Calculations on Rb₂GeClBr₃ (100) (Immm) (5.2 Å thin film) with hybrid DFT (HSE06) yield a calculated minimum vertical band gap of 2.765 eV.
Calculations on In₅Sn₆ (100) (C2/m) (9.1 Å thin film) with DFT (r2SCAN) yield a work function Φ of 4.12 eV.